DFT results

According to r2SCAN meta-GGA, a (100)-oriented surface of ScFeGe in I4/mmm, tetragonal (7.8 Å film) (remark: doubtful: it includes the strain energy of another functional's geometry) has a surface formation energy of 1.9 J m-2.
According to DFT (PBEsol), Mg replacing Zn (Mg<sub>Zn</sub>) in CrRu<sub>2</sub>Zn in P4/mmm, tetragonal (12.5% Mg) has a lattice parameter a of 2.890 Å, a lattice constant c of 6.169 Å, an average nearest-neighbor distance at the 14-coordinate dopant site of 2.772 Å and a change in average atomic volume of 0.666 %.
According to r2SCAN+D3(BJ)-ATM, a neutral Se-on-S antisite defect (Se<sub>S</sub>) (site 1 of 3) in Cd<sub>6</sub>S<sub>5</sub>Se in R3, rhombohedral (24-atom cell, from the pure elements) has a formation energy E<sub>f</sub> of 0.2 eV.
According to HSE06 hybrid DFT, Mg replacing Sc (Mg<sub>Sc</sub>) (site 1 of 3) in Sc<sub>6</sub>GaN<sub>7</sub> in I4/mmm, tetragonal (8.33% Mg) has a calculated largest spacing between adjacent energy levels near the Fermi level of 0.922 eV and a calculated energy gap between occupied and unoccupied states of 0.000 eV.